First-principles data

[r²SCAN] monoclinic HfO2 (P21/c), Sc on Hf's site next to a vacancy of O, on the O site with 3 Hf neighbours at a mean 2.08 Å, net spin 1 μB at charge 0 and 0 μB at charge -1, in a metastable form at charge -1 (remark: the host also self-traps holes; such energies were too low in their lab check): vertical emission energy for recombination of a valence band hole with the defect in charge state -1 = 2.90 eV
[transition-state theory on RPBE with r2SCAN+rVV10's prefactor] Fe adatom on Re(0001) (remark: the same calculation in r2SCAN+rVV10 missed its lab check on barriers): jump rate per path along the easiest diffusion direction at 25 °C = 5.9e+08 s⁻¹, jump rate per path along the easiest diffusion direction at 100 °C = 3.2e+09 s⁻¹, jump rate per path along the easiest diffusion direction at 250 °C = 2.2e+10 s⁻¹, jump rate per path along the easiest diffusion direction at 400 °C = 6.4e+10 s⁻¹
[LAK on r2SCAN geometries] amorphous In-Ga-Zn-O (In:Ga:Zn = 1:3:2), O atom (bonded to 1 Ga and 2 Zn; 3.07 Å from the defect) at interstitial H (charge +1; as a hydroxyl; nearest metals Ga at 2.3 Å, Zn at 2.4 Å, Zn at 2.4 Å, Ga at 2.7 Å and Zn at 2.7 Å) (remark: such values missed their lab check; a learned potential made the glass; the sign means little, as η is near 1): ¹⁷O quadrupole coupling constant (C_Q) = 2.95 MHz
[r2SCAN+rVV10] amorphous SiOCN (hydrogen content 11 at.%, cell composition Si₄₀O₄₀N₁₈C₁₀H₁₄), reaction Si-C + HBr → Si-Br + H-C of one molecule with one Si-C bond, at one 1.86 Å bond picked as typical, with the attacked Si bonded to 2 O, 1 N and 1 C, and the leaving C to 2 H and 2 Si at angles of 109°, 110° and 112° to the bond, at the transition state (remark: the glass is a bond-switching model; the highest of 2 saddles; a higher saddle may lie on the way): partial charge of the attacked silicon from Bader analysis = 3.14 e, net atomic charge of the leaving C from Bader analysis = -1.34 e, Bader charge of the bromine from the molecule = -0.60 e, q_Bader(transferred H) = 0.27 e
[r2SCAN+rVV10] pair of identically oriented GaSe monolayers undergoing interlayer slip from AbbA BccB to AbbA CaaC stacking, at -4% biaxial strain, sites lettered from the bottom, anions in capitals (remark: not checked against measurements): a (constrained to the lattice constant of an identically strained monolayer) = 3.601 angstrom, change in the electrostatic potential jump, upper minus lower vacuum = 30.9 mV, 2D ferroelectric polarization (half the magnitude of the out-of-plane dipole change per area on switching) = 0.137 pC/m, interlayer binding energy = 15.54 meV/Å², barrier to relative in-plane translation of the layers = 10.94 meV per unit cell, interlayer sliding barrier per unit area = 0.974 meV/Å²
[r²SCAN] ZrO₂ (Pca2₁, orthorhombic), polar orthorhombic structure, axes b < c < a, in tension along [010], other stresses relaxed: true tensile stress at 13.8% strain = 37.4 GPa, true tensile stress at 15% strain = 37.6 GPa, true tensile stress at 16.2% strain = 36.2 GPa, true tensile stress at 17.5% strain = 33.1 GPa
[r2SCAN+rVV10] (110) ZnF₂ surface, ligand transfer F* + AlCl3 → Cl* + AlFCl2, which hands Cl to a top Zn atom (originally bonded to 5 F), 1.65 nm² cell (remark: not checked against measurements): E_ads before reaction (negative = bound) = -2.89 eV, reaction energy from the separated reactants to the separated products = -0.49 eV
[PBEsol on HSE06 geometries] InGaZnO4 (P2/m), vanadium (V, which isn't a vacancy) on Ga's site, Ga and Zn ordered in rows, charge 0, spin 1, about Cs symmetry, nucleus: Ga with 5 O at 1.87 to 2.15 Å, 3.09 Å from the atom with the most spin (remark: the isotropic part lacks core polarization): ⁶⁹Ga isotropic hyperfine coupling = 108 MHz, Ga-69 dipolar hyperfine constant A_dip (A∥ = A_iso + 2A_dip) = 1.22 MHz
[PBEsol ΔSCF on r2SCAN+rVV10 geometries] low-cristobalite SiO₂(101) with surface fluorine at an areal density of 4.9 nm⁻², N atom (in C2H6N; bonded to 2 C, and to Si of the surface) of reacted Zr(NMe2)4 (split into C6H18FN3Zr (with F from the slab, on O and Si) and C2H6N (on Si)), coverage 0.61 per nm² (remark: not checked against measurements; other products may be lower): N 1s core-level shift relative to N bonded to 2 C and Zr in gas-phase Zr(NMe2)4 = 2.21 eV
[DD-r2SCAN] BN (F-43m), C on B's site next to O on N's site, in its lowest form at each charge (remark: not checked against measurements): (+/0) charge transition level above the VBM = 4.78 eV, rate of change with pressure of ET − EV for the (+1/0) level = 3 meV/GPa, pressure coefficient of EC − ε(+1/0) = 1 meV/GPa
[r2SCAN+rVV10] bilayer of ZrSSe (S-Zr-Se from the bottom) on GaSe with its upper layer shifted 1/6 of the cell's long diagonal from AbbA AbC stacking, sites lettered from the bottom, anions in capitals, strained to a common lattice, AbbA BcA is at 1/3 (remark: not checked against measurements): E_rel vs. AbbA BcA stacking = 43.98 meV per unit cell, d_int (distance between the layers' facing atomic planes) = 3.478 angstrom, Δφ (electrostatic potential in vacuum, above minus below) = -173.6 mV
[rev-vdW-DF2] reaction Ni(EtCp)* → Ni* + (EtCp)* on Al-terminated Ni2Al3(10-11) (remark: this method missed its lab check; the surface itself rearranges; DFT didn't follow the whole path): forward activation barrier from the adsorbed reactant = 1.77 eV